When gaseous Mo(allyl)(CO)2⁺ (singlet, cation of: (allyl)dicarbonylmolybdenum) is calculated with ωB97X-D3(BJ), the zero-point energy is 2.433 eV.